{"compound": "Ru(0001) (clean surface)", "system": "C atom (in C9H9O3Ru; bonded to 2 H and C, and to Ru of the surface) of the adsorbed product of the step Ru(dmbd)(CO)3 → C9H9O3Ru* + H* (Ru(dmbd)(CO)3 dissociates at a C-H bond of one of the diene's methyls; dmbd = 2,3-dimethylbutadiene), θ = 0.99 nm⁻²", "method": "r2SCAN ΔSCF on r2SCAN+rVV10 geometries", "remark": "its lab check passed, but had no case like this; the product may have lower forms", "C 1s binding energy (referenced to the Fermi level, calibrated to one measured line) [eV]": 283.56}
{"compound": "gaseous Nb(NMe2)3", "system": "name: tris(dimethylamido)niobium", "method": "ωB97M-V without VV10//ωB97X-D3(BJ)", "magnitude of the dipole moment [D]": 0.47}
{"compound": "Ta4N3", "space_group": "I4/mmm", "system": "Ni on N's site, an ordered alloy, the lowest of the inequivalent sites", "method": "DFT-r2SCAN", "remark": "not checked against measurements", "E_sol(Ni) vs. bulk Ni and N2 [eV]": 4.81}
{"compound": "one Au atom on free-standing pristine monolayer MoS2 in the 1H phase, under 4% biaxial tension", "system": "at the highest point of the minimum-energy path through the sheet", "method": "r2SCAN+rVV10", "d⊥ from the sheet mid-plane [angstrom]": 0.00, "electrons lost by Au according to Bader charge analysis [e]": -0.06, "atomic moment of gold by Hirshfeld analysis [μB]": 0.04, "total magnetization [μB]": 1, "minimum Au–S separation [angstrom]": 2.41, "minimum Au–Mo separation [angstrom]": 2.56}